DFT results

HgCd2F6 (space group P3112), interstitial H
functional: a hydrogen-like model (on r2SCAN+rVV10's band mass)
remark: a hydrogen-like estimate
interstitial H donor level below the CBM (HSE06): 0.08 eV
HSE06 depth of the defect's deepest level from the nearer band edge: 0.08 eV